Calculated properties

HSE06 predicts that the lithium–fluorine complex (Li_Ga–F_O) in β-Ga₂O₃ in C2/m (charge 0, spin 1/2, on the Ga site with 4 O at a mean 1.84 Å and the O site with 3 Ga at a mean 1.91 Å, about C1 symmetry, nucleus: Ga with 6 O at 1.92 to 2.08 Å, 2.02 Å from the atom with the most spin) (remark: the isotropic part lacks core polarization) has a ⁶⁹Ga isotropic hyperfine coupling of -55.2 MHz and an axial hyperfine coupling constant b of ⁶⁹Ga (with A∥ = a + 2b) of -0.43 MHz.
PBEsol on HSE06 geometries gives the magnesium–aluminum complex (Mg_Ga–Al_Ga) in GaN (charge 0, spin 1/2, about C1 symmetry, nucleus: Ga with 4 N at 1.91 to 1.96 Å, 5.0 Å from the atom with the most spin) (remark: may not be the lowest state of this charge; not fully relaxed; the cell is far too small for this state; not a gapped ground state in this method; the isotropic part lacks core polarization) a ⁶⁹Ga isotropic hyperfine coupling of -15.0 MHz and an axial hyperfine coupling constant b of ⁶⁹Ga (with A∥ = a + 2b) of 1.10 MHz.
r2SCAN on HSE06 geometries predicts that the silicon–oxygen complex (Si_Ga–O_As) in GaAs (charge +1, spin 1/2, about C1 symmetry, nucleus: Ga with 4 As at 2.45 to 2.46 Å, 4.08 Å from the atom with the most spin) (remark: this charge is never the stable one; the isotropic part lacks core polarization; in a test radical the isotropic part was over 25% off the all-electron value) has a ⁶⁹Ga isotropic hyperfine coupling of 107 MHz and an axial hyperfine coupling constant b of ⁶⁹Ga (with A∥ = a + 2b) of 5.75 MHz.